Calculations on an O atom (bonded to 1 In and 2 Ga; 3.35 Å from the defect) at an O vacancy (charge 0; the missing O was bonded to 2 In, 1 Ga and 1 Zn; nearest metals Zn at 1.8 Å, Ga at 1.9 Å, In at 2.6 Å, In at 2.6 Å and Ga at 3.3 Å) in low-density a-InGaZnO4 (ρ = 4.75 g/cm³) with DFT-r2SCAN (remark: such values missed their lab check; a learned potential made the glass) yield a C_Q(¹⁷O) of 3.27 MHz and an asymmetry ηQ of the quadrupole coupling tensor of 0.52.